First-principles data

When GaGeS<sub>2</sub> (#164) is calculated with a fit to the RPA's screening (on r²SCAN's bands), the screening parameter is 1.22 Å⁻¹.
We ran a fit to the RPA's screening (on r²SCAN's bands) on Cd3ZnO4 (R-3m) and found that its screening parameter is 1.45 Å⁻¹.
When Sc<sub>2</sub>TeSe<sub>2</sub> (#5) is calculated with a fit to the RPA's screening (on r²SCAN's bands), the screening parameter is 1.23 Å⁻¹.
When ordered ZnGa<sub>0.75</sub>Al<sub>1.25</sub>O<sub>4</sub> (#155) is calculated with a fit to the RPA's screening (on r²SCAN's bands), the screening parameter is 1.44 Å⁻¹.
When RbAgHfSeS<sub>2</sub> (#11) is calculated with a fit to the RPA's screening (on r²SCAN's bands), the screening parameter is 1.25 Å⁻¹.
We ran a fit to the RPA's screening (on r²SCAN's bands) on LaRhSe3 (Pnma) and found that its screening parameter is 1.31 Å⁻¹.
We ran a fit to the RPA's screening (on r²SCAN's bands) on RbAgZrSeS<sub>2</sub> (#63) and found that its screening parameter is 1.23 Å⁻¹.
We ran a fit to the RPA's screening (on r²SCAN's bands) on TiS<sub>3</sub> (titanium trisulphide) (#11) and found that its screening parameter is 1.34 Å⁻¹.
When AlTe (aluminium monotelluride) (#194) is calculated with a fit to the RPA's screening (on r²SCAN's bands), the screening parameter is 1.13 Å⁻¹.
We ran a fit to the RPA's screening (on r²SCAN's bands) on BeZnSi<sub>2</sub>As<sub>4</sub> (#112) and found that its screening parameter is 1.23 Å⁻¹.
When NaSn2F5 (P42/nbc) is calculated with a fit to the RPA's screening (on r²SCAN's bands), the screening parameter is 1.23 Å⁻¹.
When Li5Ag5Sc6In4O20 (C2/m) is calculated with a fit to the RPA's screening (on r²SCAN's bands), the screening parameter is 1.39 Å⁻¹.
We ran a fit to the RPA's screening (on r²SCAN's bands) on Li<sub>3</sub>Ta<sub>8</sub>Os<sub>3</sub>Ir<sub>5</sub>Sn<sub>5</sub>Ge<sub>3</sub> (#25) and found that its screening parameter is 1.41 Å⁻¹.
When Bi<sub>2</sub>Si<sub>2</sub>O<sub>7</sub> (#41) is calculated with a fit to the RPA's screening (on r²SCAN's bands), the screening parameter is 1.31 Å⁻¹.
When ordered In<sub>0.875</sub>Ga<sub>0.125</sub>S (#6) is calculated with a fit to the RPA's screening (on r²SCAN's bands), the screening parameter is 1.24 Å⁻¹.
When NaAgScInO<sub>4</sub> (#11) is calculated with a fit to the RPA's screening (on r²SCAN's bands), the screening parameter is 1.37 Å⁻¹.
We ran a fit to the RPA's screening (on r²SCAN's bands) on Ca<sub>2</sub>MgTe<sub>3</sub> (#194) and found that its screening parameter is 1.18 Å⁻¹.
We ran a fit to the RPA's screening (on r²SCAN's bands) on W12Po2Se11S11 (Cm) and found that its screening parameter is 1.33 Å⁻¹.
When SrLuMgGa<sub>2</sub>S<sub>6</sub>F (#149) is calculated with a fit to the RPA's screening (on r²SCAN's bands), the screening parameter is 1.25 Å⁻¹.
When Ag3SO4 (Fm-3m) is calculated with a fit to the RPA's screening (on r²SCAN's bands), the screening parameter is 1.42 Å⁻¹.
When AlV<sub>2</sub>O<sub>6</sub>(OH) (#65) is calculated with a fit to the RPA's screening (on r²SCAN's bands), the screening parameter is 1.13 Å⁻¹.
When W<sub>3</sub>SeF<sub>16</sub> (#1) is calculated with a fit to the RPA's screening (on r²SCAN's bands), the screening parameter is 1.34 Å⁻¹.
We ran a fit to the RPA's screening (on r²SCAN's bands) on Mg<sub>3</sub>SiO (#15) and found that its screening parameter is 1.10 Å⁻¹.
We ran a fit to the RPA's screening (on r²SCAN's bands) on Rb<sub>3</sub>Sr<sub>2</sub>TaO<sub>6</sub> (#12) and found that its screening parameter is 1.37 Å⁻¹.
When In<sub>2</sub>AlP<sub>3</sub> (#44) is calculated with a fit to the RPA's screening (on r²SCAN's bands), the screening parameter is 1.20 Å⁻¹.
When SrAl<sub>2</sub>O<sub>4</sub> (strontium monoaluminate) (#5) is calculated with a fit to the RPA's screening (on r²SCAN's bands), the screening parameter is 1.36 Å⁻¹.
We ran a fit to the RPA's screening (on r²SCAN's bands) on Yb<sub>2</sub>ScTaO<sub>6</sub> (#146) and found that its screening parameter is 1.36 Å⁻¹.
When AgAlTe2 (I-42d) is calculated with a fit to the RPA's screening (on r²SCAN's bands), the screening parameter is 1.16 Å⁻¹.
When chalcopyrite BeSiAs<sub>2</sub> is calculated with a fit to the RPA's screening (on r²SCAN's bands), the screening parameter is 1.24 Å⁻¹.
We ran a fit to the RPA's screening (on r²SCAN's bands) on LaBiAl<sub>2</sub>O<sub>6</sub> (#36) and found that its screening parameter is 1.44 Å⁻¹.
We ran a fit to the RPA's screening (on r²SCAN's bands) on Sr3YAlNb4SiO14 (P21) and found that its screening parameter is 1.34 Å⁻¹.
We ran a fit to the RPA's screening (on r²SCAN's bands) on CaMgO<sub>2</sub> (calcium magnesium dioxide) (#59) and found that its screening parameter is 1.44 Å⁻¹.